- low quartz (SiO2), F in an interstitial position complexed with F at the O position, charge -1, spin 1/2, about C1 symmetry, nucleus: F with 1 Si at 1.74 Å, part of the defect, 2.19 Å from the atom with the most spin: r2SCAN on HSE06 geometries (remark: this charge is never the stable one; in a test radical the isotropic part was over 25% off the all-electron value) ¹⁹F isotropic hfc constant 552 MHz, ¹⁹F axial hyperfine parameter (A∥ − a_iso)/2 167 MHz
- bixbyite In2O3, F in an interstitial position complexed with F at the O position, charge +1, spin 1/2, about C1 symmetry, nucleus: F with 3 In at 2.12 to 2.28 Å and 1 F at 2.41 Å, part of the defect, 4.31 Å from the atom with the most spin: PBEsol on HSE06 geometries (remark: in a test radical the isotropic part was over 25% off the all-electron value) ¹⁹F isotropic hfc constant -2.32 MHz, ¹⁹F axial hyperfine parameter (A∥ − a_iso)/2 1.32 MHz
- monoclinic HfO2 in P21/c, interstitial F next to interstitial H, charge -1, spin 1/2, about C1 symmetry, nucleus: F with 3 Hf at 2.10 to 2.49 Å and 2 O at 2.25 Å, part of the defect, 3.45 Å from the atom with the most spin: PBEsol on HSE06 geometries (remark: this charge is never the stable one; in a test radical the isotropic part was over 25% off the all-electron value) ¹⁹F isotropic hfc constant 2.87 MHz, ¹⁹F axial hyperfine parameter (A∥ − a_iso)/2 2.62 MHz
- 4H-SiC, F in an interstitial position complexed with the Si vacancy, 4H polytype, charge 0, spin 3/2, on the hexagonal site of Si, about Cs symmetry, nucleus: F with 1 C at 1.44 Å, part of the defect, 2.45 Å from the atom with the most spin: hybrid DFT (HSE06) (remark: a state with opposed spins is lower; not HSE06's ground state; in a test radical the isotropic part was over 25% off the all-electron value) ¹⁹F isotropic hfc constant 359 MHz, ¹⁹F axial hyperfine parameter (A∥ − a_iso)/2 -17.3 MHz
- diamond cubic Si, F in an interstitial position complexed with a Si vacancy, charge -1, spin 1, about C3v symmetry, nucleus: F with 1 Si at 1.63 Å, part of the defect, 2.82 Å from the atom with the most spin: PBEsol on HSE06 geometries (remark: rough, as it's sensitive to the k-mesh; in a test radical the isotropic part was over 25% off the all-electron value) ¹⁹F isotropic hfc constant -1.30 MHz, ¹⁹F axial hyperfine parameter (A∥ − a_iso)/2 -3.67 MHz
- monoclinic InGaZnO4 in P2/m, F in an interstitial position complexed with F in an interstitial position, Ga and Zn ordered in rows, charge -1, spin 1/2, about Cs symmetry, nucleus: F with 1 Ga at 1.89 Å and 1 Zn at 1.99 Å, part of the defect, 2.61 Å from the atom with the most spin, mean of 2 alike: PBEsol on HSE06 geometries (remark: this charge is never the stable one; in a test radical the isotropic part was over 25% off the all-electron value) ¹⁹F isotropic hfc constant -9.23 MHz, ¹⁹F axial hyperfine parameter (A∥ − a_iso)/2 12.5 MHz